Computed values

Within RPA@PBEsol, L10 CoNi in P4/mmm (started as Cmmm) (remark: doubtful: it includes the strain energy of another functional's geometry) is found to have an energy relative to the P4/mmm structure of 0.24 meV/atom.

Within WC, Cd$_5$Cu in Pmmm (remark: doubtful: it includes the strain energy of another functional's geometry) is found to have an energy relative to the P4/mmm structure of -8.62 meV/atom.

Within HSE06, ErZrCo2 in Amm2 (remark: doubtful: it includes the strain energy of another functional's geometry) is found to have an energy relative to the P4/mmm structure of 398.2 meV/atom.

Within PET-OMat-S (machine-learned potential), FeAu in R-3m is found to have an energy relative to the P4/mmm structure of 86.50 meV/atom.